DFT results

Q: What does PBEsol give for Fe2Ni2Al (space group No. 166)?
A: The elastic stiffness c13 is 89.70 GPa, the elastic stiffness c33 is 351.7 GPa, the elastic stiffness c44 is 61.89 GPa, the max. atomic spin moment m_s is 2.397 μ_B, the Hill-averaged Poisson ratio is 0.356 and the polycrystalline longitudinal sound velocity is 5.942 km/s.

Task: estimate the r2SCAN result for MgZnMo2N4 (space group No. 164).
Answer: mean atomic volume 9.9 Å^3/atom

Task: estimate the HSE06 result for Al7As5Sb2 (space group No. 160) (pressure: 6 GPa).
Answer: volumetric change -7.229 %

Q: What does TASK give for B2NP (space group No. 26) ((001)-plane biaxial strain: +3.6%, cell clamped out of plane)?
A: The theoretical energy gap is 1.28 eV.

Task: estimate the PBEsol result for In2GeSTe2 (space group No. 156).
Answer: lowest zone-center optical phonon frequency (negative if imaginary) 58.28 cm-1

Task: estimate the EAM (force field) result for Zr2CuPdAl2 (space group No. 12).
Answer: bulk modulus B_0 125 GPa

Task: estimate the PET-MAD-S 1.6 (machine-learned potential) result for La6Cd3In (space group No. 25).
Answer: mean atomic volume 30.7 Å^3/atom

Task: estimate the r2SCAN result for SrCo2Ge2 (space group No. 139).
Answer: mean atomic volume 17.5 Å^3/atom

Task: estimate the PBEsol result for Y4CSeS2 (space group P2/m).
Answer: ΔE_f -1.71 eV/atom

Q: What does DD-PBE0 give for LiOsF6 (space group P312)?
A: The max. atomic spin moment m_s is 2.430 μ_B.

Task: estimate the r2SCAN result for pirquitasite (AZTS) (space group No. 82).
Answer: lattice constant a 5.818 Å, lattice parameter c 10.86 Å, volumetric mass density 4.770 g/cm³ and average nearest-neighbour interatomic distance 2.402 Å
Experiment gives it a = 5.814 Å (tetragonal) and a density of 4.822 g/cm³ (pirquitasite, calculated from X-ray cell, X-ray diffraction).

Q: What does r2SCAN+D3(BJ) give for Zr2Ti2Se3S5 (space group Cm) (remark: doubtful: the cells may differ in a second way, such as a distortion that only some of them made, so their differences needn't come from the stated change)?
A: The average nearest-neighbour interatomic distance is 2.463 Å.

Q: What does r2SCAN give for BaAuPb3 (space group No. 107) (keeping the BaAuIn3 lattice)?
A: The theoretical energy gap is 0.00 eV.

Task: estimate the HSE06 result for SrRhZnAl2 (space group No. 107).
Answer: theoretical energy gap 0.00 eV

Task: estimate the r2SCAN+D3(BJ) result for Cd3Zn3O2Te4 (space group No. 8) (remark: doubtful: it includes the strain energy of another functional's geometry).
Answer: ΔE_f -0.57 eV/atom

Q: What does r2SCAN give for Ta2NbV3Mn6 (space group No. 65)?
A: The D(E) averaged from about 0.4 eV below to about 0.4 eV above E_F is 0.355 states/eV per atom, the highest zone-center phonon frequency of the computed cell is 353.7 cm-1 and the energy relative to the composition-weighted average of NbVMn2 and TaVMn2 in their P4/mmm forms is 0.445 meV/atom.

Task: estimate the mBEEF result for Ag2LaPtGa (space group No. 107) (keeping the Mg2LaPtGa lattice).
Answer: D(E) averaged from about 0.2 eV below to about 0.2 eV above E_F 0.404 states/eV per atom

Q: What does CHGNet 0.3.0 (machine-learned potential) give for RbNiAsF6 (space group No. 143) (remark: doubtful)?
A: The elastic stiffness c44 is 5.98 GPa, the Hill-averaged Poisson ratio is 0.343, the polycrystalline longitudinal sound velocity is 3.303 km/s, the transverse acoustic velocity v_T in polycrystalline form is 1.614 km/s and the Debye temperature (elastic) is 205.9 K.

Q: What does r2SCAN give for rutile stannic oxide (space group No. 136) ((110) in-plane biaxial strain of +2.4%)?
A: The lattice constant a is 4.797 Å, the lattice parameter c is 3.277 Å, the volumetric mass density is 6.641 g/cm³, the average nearest-neighbour interatomic distance is 2.077 Å, the min. Sn–1NN distance is 2.051 Å and the longest Sn bond length in the first coordination shell is 2.114 Å.
Measurements on unstrained SnO2 (tetragonal, P42/mnm) find a = 4.737, c = 3.185 Å and a density of 6.9 g/cm³.

Task: estimate the r2SCAN result for In2GaAl2N5 (space group R3m) (+2% uniaxial strain along [1-100], other dimensions held).
Answer: lowest zone-center optical phonon frequency (negative if imaginary) 63.86 cm-1

Task: estimate the r2SCAN result for ordered Hf0.5Zr0.5O2 (space group No. 65) ((100) in-plane biaxial strain of +1.5%).
Answer: theoretical direct band gap 4.093 eV

Task: estimate the PBEsol result for CaCu4P2 (space group No. 166) ((0001) in-plane biaxial strain of +1%).
Answer: D(E) averaged from about 0.2 eV below to about 0.2 eV above E_F 0.201 states/eV per atom, elastic strain energy 2.345 meV/atom and average in-plane stress (tensile positive) 2.560 GPa

Q: What does PBEsol+D3(BJ) give for SrLa2Au (space group P4mm)?
A: The ΔE_f is -0.30 eV/atom.

Q: What does PBEsol give for Pt2AuCu (space group No. 123)?
A: The Debye temperature (elastic) is 231.4 K.